With ωB97X-D3(BJ), we obtain for gaseous NFCl2 (name: dichlorofluoroamine) a ZPE of 0.217 eV.